When the (30-32) surface of Mg2Tl (P-62m) is calculated with r2SCAN meta-GGA, the surface formation energy is 0.59 J m-2.

We ran r2SCAN+rVV10 on tetragonal BeMgTe$_{2}$ (I$\bar{4}$2d) and found that its shear elastic modulus is 23 GPa and its tensile modulus is 59 GPa.

When orthorhombic AlCdAsSe (Pmm2) is calculated with HSE06, on the structure from r2SCAN+rVV10, the high-frequency dielectric constant (HSE06) is 7.30.

We ran r2SCAN meta-GGA on HfZrPt6 (P4/mmm) and found that its density is 18.48 g/cm³, its formation energy with respect to competing phases is 12 meV/atom, its crystal binding energy relative to isolated atoms is 6.89 eV atom⁻¹ and its N(E$_{F}$) is 0.06 per eV per atom.

We ran r2SCAN meta-GGA on cubic GaPdNb$_{6}$ (Pm$\bar{3}$) and found that its resistivity–mean free path product is 11.9 10⁻¹⁶ Ω m², its minimum ρλ over the transport axes is 11.9 10⁻¹⁶ Ω m², its ρλ along the worst axis is 11.9 10⁻¹⁶ Ω m² and its current spin polarization P (majority minus minority) is -11 %.

We ran r2SCAN meta-GGA on the (310) surface of phoenicochroite (dilead chromate oxide) (nonmagnetic calculation) and found that its surface formation energy is 0.34 J m-2.

When tusionite (MnSnB$_{2}$O$_{6}$) is calculated with r2SCAN meta-GGA, the shear elastic modulus is 72 GPa and the tensile modulus is 188 GPa.

When hexagonal Ti$_{3}$C$_{2}$S (P6$_{3}$/mmc) is calculated with r2SCAN+rVV10, with independent particles, the extinction coefficient κ of the film at a wavelength of 193 nm is 1.95 and the n$_{film}$(193 nm) is 1.91.

When rhombohedral Sr$_{6}$YAlB$_{6}$O$_{18}$ (R$\bar{3}$) is calculated with r2SCAN meta-GGA, the density is 4.25 g/cm³, the formation energy with respect to competing phases is -20 meV/atom and the crystal binding energy relative to isolated atoms is 6.49 eV atom⁻¹.

When orthorhombic Zn$_{2}$Au$_{3}$Ba (Cmcm) is calculated with r2SCAN meta-GGA, the total magnetic moment per atom is 0.00 μB/atom.

When monoclinic VP$_{2}$O$_{7}$ (P2$_{1}$) is calculated with r2SCAN+U, the density is 2.97 g/cm³ and the formation energy with respect to competing phases is -10 meV/atom.

When rhombohedral SnSb$_{2}$Te$_{4}$ (R$\bar{3}$m) is calculated with vdW-DF-cx, the density is 6.52 g/cm³, the formation energy with respect to competing phases is 2 meV/atom and the N(E$_{F}$) is 0.00 per eV per atom. Experiment gives SnSb2Te4 (R-3m) a density of 6.493 g/cm³ (trigonal, calculated from lattice parameters).